When Cd2ZnS2Se (space group P3m1) (+4.5% shear strain between [0001] and [1-100]) is calculated with DFT (PBE), the strain energy per atom is 2.664 meV/atom and the shearing stress (τ) is 0.745 GPa.
When Sn7Si (space group P3m1) is calculated with AM05, the volume per atom is 33 Å³ per atom.
We ran DFT (PBEsol) on hexagonal Co$_3$Al (space group P$\bar{6}$m2) and found that its magnetic moment is 1.0 μ_B/atom.
When trigonal CuInSn$_2$ (space group P$\bar{3}$m1) is calculated with PET-OMat-S (machine-learned potential), the stiffness matrix element C44 is 17.42 GPa, the VRH Poisson's ratio is 0.365, the polycrystalline P-wave velocity is 2.891 km s⁻¹, the polycrystalline shear wave velocity is 1.332 km s⁻¹ and the Θ$_D$ (elastic) is 154.0 K.
We ran SevenNet-l3i5+D3(BJ) (machine-learned potential) on zinc-blende HfC (+1.2% uniaxial strain along [111]) and found that its strain energy per atom is 1.048 meV/atom and its longitudinal stress in uniaxial tension (+) or compression (−) is 1.796 GPa.
We ran revPBE+D3(BJ) on rhombohedral InAlO$_3$ (space group R32) (remark: doubtful) and found that its hole effective mass (harmonic mean over directions) is 1.821 m₀.
When rhombohedral NaLiSb$_2$F$_{12}$ (space group R$\bar{3}$m) (+1.6% biaxial strain in the (10-10) plane, other dimensions held) is calculated with DFT (PBE) (remark: doubtful), the hole effective mass (harmonic mean over directions) is 4.870 m₀.
When a freestanding sheet of Mo$_2$SSe$_3$ (-1.6% biaxial strain in its plane) is calculated with DFT (PBEsol) (remark: doubtful), the electron affinity χ is 4.0 eV.
We ran PET-OMat-S (machine-learned potential) on hexagonal magnesium copper oxide (MgCuO₂) (space group P-6m2, no. 187) and found that its softest optical mode frequency at q = 0 (negative if unstable) is 184.6 cm^-1.
We ran DFT (PBE) on Pb2NbTiO6 (space group P4mm) and found that its D(E) averaged from about 0.2 eV below to about 0.2 eV above E$_F$ is 0.288 states/eV per atom.
We ran PET-OMAD-S (machine-learned potential) on Cd3HgSe4 (space group P-43m) and found that its G$_H$ is 14.87 GPa, its Young's modulus (Voigt–Reuss–Hill average) is 40.67 GPa, its stiffness matrix element C11 is 62.25 GPa, its stiffness matrix element C12 is 45.70 GPa, its stiffness matrix element C44 is 22.00 GPa and its VRH Poisson's ratio is 0.368.
When HgMg2SeTe2 (space group P3m1) (-1.2% biaxial strain in the (0001) plane) is calculated with HSE06@PBE, the calculated band-gap energy is 1.2 eV.